Simulation summary

| Compound | Case | Theory | Remark | Bond length Al-N [Å] | Bond length Al-Ir (to the surface) [Å] | Height above the adsorbate-free surface's top heavy atom [Å] |
|---|---|---|---|---|---|---|
| adsorbate-free Ir (111) facet | Al atom (in C3H9AlN; bonded to N, and to 3 Ir of the surface) of reacted AlH3(NMe3) (split into C3H9AlN (on Ir) and 3 × H (on Ir)), coverage = 0.98/nm2 | r²SCAN+rVV10 | other products may be lower | 1.96 | 2.38 | 1.8 |